First-principles data

## ScAgSSe (R3m)
r2SCAN meta-GGA results
remark: without LO-TO splitting
ω_max(Γ): 345 cm^-1

## Bi2O2Se (I4/mmm), +1% uniaxial strain along [001]
DFT (PBEsol) results
remark: without LO-TO splitting
ω_max(Γ): 434 cm^-1

## LaYPdZn (F-43m)
HSE06 hybrid DFT results
remark: without LO-TO splitting
ω_max(Γ): 134 cm^-1

## CdGaZr4 (I422), -2% uniaxial strain along [110]
DFT (PBEsol) results
remark: without LO-TO splitting
ω_max(Γ): 247 cm^-1

## Ga4NAs3 (Pmm2)
GFN1-xTB (tight binding) results
remark: without LO-TO splitting
ω_max(Γ): 370 cm^-1

## CaHP (Pnma)
r2SCAN+D4 results
remark: without LO-TO splitting
ω_max(Γ): 2250 cm^-1

## ZrAgSn (I4mm)
MACE-MPA-0 (machine-learned potential) results
remark: without LO-TO splitting
ω_max(Γ): 152 cm^-1

## AlCo4Nb (F-43m), -0.75% uniaxial strain along [001]
DFT (PBEsol) results
remark: without LO-TO splitting
ω_max(Γ): 410 cm^-1